{"compound": "O/H-Ge(111) (one H atop every surface Ge, 14.4 O per nm²)", "system": "1.25 nm² cell", "method": "r²SCAN+rVV10", "remark": "a rebuilt layer, which a real surface needn't reach; from a provisional projection", "initial-state average ICOHP of the back bonds to Ge left unbroken, for surface Ge that gains 3 added O neighbours [eV]": -5.31, "bond-averaged ICOHP for intact back bonds from surface Ge with 3 added O to neighboring Ge, after modification [eV]": -5.64}